Computed values

halite-type Zn$_{0.67}$Mg$_{0.33}$O with strontium replacing 16.7% of the host cations (relaxed lattice parameters and positions (zero stress), one Zn$_{24}$Mg$_{16}$Sr$_{8}$O$_{48}$ SQS, no configurational averaging) was studied in PBEsol (remark: the same calculation in r2SCAN+rVV10 missed its lab check), where its energy relative to the wurtzite phase equals 67.4 meV per formula unit.
Within r2SCAN, B1-phase GaN with Be occupying 4.17% and Sn occupying 4.17% of cation sites (relaxed lattice parameters and positions (zero stress), one Ga$_{44}$Be$_{2}$Sn$_{2}$N$_{48}$ SQS, no configurational averaging) (remark: the same calculation in r2SCAN+rVV10 missed its lab check) is found to have an energy relative to the wurtzite phase of 908.5 meV per formula unit.
Within PBEsol, B3-type Al$_{0.75}$Sc$_{0.25}$N with cation-site occupancies of 4.17% Ca and 4.17% Si (relaxed lattice parameters and positions (zero stress), one Al$_{32}$Sc$_{12}$Si$_{2}$Ca$_{2}$N$_{48}$ SQS, no configurational averaging) (remark: not checked against measurements) is found to have an energy relative to the wurtzite phase of 114.6 meV per formula unit.
zirconium-doped, cation-deficient Zn$_{0.67}$Mg$_{0.33}$O, hexagonal BN-like polymorph with planarity enforced, 2.08% dopant and 2.08% compensating vacancies on cation sites (relaxed lattice parameters and positions (zero stress), one Zn$_{30}$Mg$_{16}$ZrO$_{48}$ SQS, no configurational averaging) was studied in LDA (remark: not checked against measurements), where its energy relative to the wurtzite phase equals 25.1 meV per formula unit.
zinc blende ZnO with Na on 4.17% of the cation sites and B on 4.17% of the cation sites (stress-free, one quasi-random Zn44Na2B2O48 cell) was studied in r2SCAN (remark: not checked against measurements), where its energy relative to the wurtzite phase equals 23.9 meV per formula unit.
Within LDA, halite-type ZnS with magnesium replacing 25% of the host cations (relaxed lattice parameters and positions (zero stress), one Zn$_{36}$Mg$_{12}$S$_{48}$ SQS, no configurational averaging) (remark: the same calculation in r2SCAN+rVV10 missed its lab check) is found to have an energy relative to the wurtzite phase of 366.9 meV per formula unit.
Within r²SCAN+rVV10, B1-phase GaN with Mg occupying 16.7% and Sn occupying 16.7% of cation sites (relaxed lattice parameters and positions (zero stress), one Ga$_{32}$Mg$_{8}$Sn$_{8}$N$_{48}$ SQS, no configurational averaging) (remark: this method missed its lab check) is found to have an energy relative to the wurtzite phase of 552.4 meV per formula unit.
layered hexagonal (held flat) GaN with Be on 25% of the cation sites and Zr on 25% of the cation sites (stress-free, one quasi-random Ga24Be12Zr12N48 cell) was studied in PBEsol (remark: not checked against measurements), where its energy relative to the wurtzite phase equals 204.0 meV per formula unit.
zincblende Zn$_{0.67}$Mg$_{0.33}$O with 4.17% Ca cation substitution (relaxed lattice parameters and positions (zero stress), one Zn$_{30}$Mg$_{16}$Ca$_{2}$O$_{48}$ SQS, no configurational averaging) was studied in LDA (remark: not checked against measurements), where its energy relative to the wurtzite phase equals 26.0 meV per formula unit.
S-substituted zinc blende ZnO (8.33% of anion sites) (Zn$_{48}$O$_{44}$S$_{4}$ periodic cell, no epitaxial constraint, relaxed lattice) was studied in r2SCAN (remark: not checked against measurements), where its energy relative to the wurtzite phase equals 18.9 meV per formula unit.
Within LDA, B3-type Al$_{0.75}$Sc$_{0.25}$N with cation-site occupancies of 8.33% Ca and 8.33% Ti (relaxed lattice parameters and positions (zero stress), one Al$_{28}$Sc$_{12}$Ti$_{4}$Ca$_{4}$N$_{48}$ SQS, no configurational averaging) (remark: not checked against measurements) is found to have an energy relative to the wurtzite phase of 120.6 meV per formula unit.